[r²SCAN] bixbyite In2O3 [Ia-3, #206], Mo–N defect pair (Mo_In–N_O), charge +2, on the In site with 6 O at 2.13 to 2.23 Å, atom: Mo with 1 N at 1.75 Å and 5 O at 1.90 to 2.35 Å, part of the defect: net Bader charge on Mo in the ground state = 2.59 e
[r²SCAN] NiSi2 [Fm-3m], Mo migration by the interstitial mechanism: net Bader charge of the Mo atom in the transition state = 0.12 e, m_Mo at the TS = 0.98 Bohr magnetons, V_rel (saddle point) = 24.0 Å^3, d_min(Mo-Si) at the TS = 2.32 Å, d_min(Mo-Ni) at the TS = 2.66 Å
[r²SCAN on r²SCAN+rVV10 geometries] bare Mo(110) slab, surface Mo atom (bonded to 2 H and 10 Mo, and to 2 C of the adsorbate; level with the adsorbate-free surface's top heavy atom) beside reacted SiH3(NEt2) (split into C4H11NSi (on Mo) and 2 × H (on Mo)), adsorbed at a surface density of 0.89 × 10¹⁴ per cm² (remark: other products may be lower): net Bader charge of the molybdenum atom in the ground state = 0.31 e, Bader charge on Mo in the core-hole state, including the charge of the hole = -0.13 e
[r²SCAN] orthorhombic RhSi [Pnma, #62], Mo_i migration, cell setting with b < a < c: net Bader charge of the Mo atom in the transition state = 0.42 e, m_Mo at the TS = 0 Bohr magnetons, V_rel (saddle point) = 21.7 Å^3, d_min(Mo-Si) at the TS = 2.34 Å, d_min(Mo-Rh) at the TS = 2.47 Å
[r²SCAN] an extra Mo atom in amorphous ZrSiO4, charge +2, mean over cells (remark: a learned potential made the glass): Bader charge of Mo at the start of migration = 1.56 e, total magnetization at the starting point of the migration path = 3 Bohr magnetons, distance between Mo and the closest neighboring atom in the initial configuration for migration = 2.16 Å, distortion energy of the amorphous matrix in the initial state of migration = 2.60 eV
[r²SCAN] Mo interstitial in a-TeO2, net charge +3, mean of the cells (remark: a learned potential made the glass): Bader charge of Mo at the start of migration = 2.44 e, total magnetization at the starting point of the migration path = 1 Bohr magnetons, distance between Mo and the closest neighboring atom in the initial configuration for migration = 1.72 Å, distortion energy of the amorphous matrix in the initial state of migration = 9.39 eV
[r²SCAN] 2H-MoS2, O–Ti defect pair (O_S–Ti_Mo), 2H polytype, at the measured lattice, charge 0, atom: Mo with 1 O at 2.05 Å and 5 S at 2.39 to 2.41 Å, 2.0 Å from the defect: net Bader charge on Mo in the ground state = 1.39 e, Mo Bader charge variation ΔQ with respect to the perfect lattice = 0.13 e
[r²SCAN on r²SCAN+rVV10 geometries] Si(100)-(2×1), with one H on each dimer atom, Mo atom (bonded to O and 4 Cl) of intact adsorbed MoOCl4, coverage 0.85 per nm² (remark: partly dissociated, with a bond stretched by over 18%; at best metastable, as a reacted form is lower; a bond of the surface opens; less sure, as electrons probably drifted into a level that the hole pulls down): Bader charge on Mo in the core-hole state, including the charge of the hole = 1.69 e, on-site spin magnetic moment μs of Mo (XPS final state, with core hole) = 1.41 Bohr magnetons, adsorbate's uptake of Bader electrons in response to core ionisation (overstates the charge transfer) = 0.35
[r²SCAN] trigonal V2N [P-31m, #162], Mo diffusing by the vacancy mechanism, on the V sublattice, in a pair with one V vacancy: net Bader charge of the Mo atom in the transition state = 0.19 e, m_Mo at the TS = 0 Bohr magnetons, V_rel (saddle point) = -1.0 Å^3, d_min(Mo-N) at the TS = 2.08 Å, d_min(Mo-V) at the TS = 2.65 Å
[r²SCAN] RuSi [Pm-3m], Mo migration by the interstitial mechanism: net Bader charge of the Mo atom in the transition state = 0.00 e, m_Mo at the TS = 0 Bohr magnetons, V_rel (saddle point) = 31.8 Å^3, d_min(Mo-Si) at the TS = 2.22 Å, d_min(Mo-Ru) at the TS = 2.25 Å
[r²SCAN on r²SCAN+rVV10 geometries] (2×1)-reconstructed Ge(100) surface with each dimer atom capped by one H, Mo atom (in Cl2MoO2; bonded to 2 O and 2 Cl, and to Ge of the surface) of reacted MoO2Cl2 (inserted into a surface Ge-Ge bond), adsorbed at a surface density of 0.78 × 10¹⁴ per cm² (remark: other products may be lower; less sure, as electrons probably drifted into a level that the hole pulls down): Bader charge on Mo in the core-hole state, including the charge of the hole = 1.76 e, adsorbate's uptake of Bader electrons in response to core ionisation (overstates the charge transfer) = 0.79